crystal & space group & system & method & remark & result \\
\hline
monoclinic B4 N2 P1 Sb1 & Cm & (100) plane strained biaxially by -1% & GFN1-xTB (tight binding) & - & DOS near E$_F$ (about ±0.2 eV) 0.091 states/eV per atom; E(ε) − E(0) 2.700 meV per atom; mean in-plane stress σ$_∥$ (positive = tensile) -3.982 GPa \\
orthorhombic Al2 As3 In2 N1 & Amm2 & under +2.25% shear between [100] and [001] & r2SCAN & doubtful: the average over energy may be far from the value at the Fermi level itself, and can even change the other way & DOS near E$_F$ (about ±0.2 eV) 0.099 states/eV per atom \\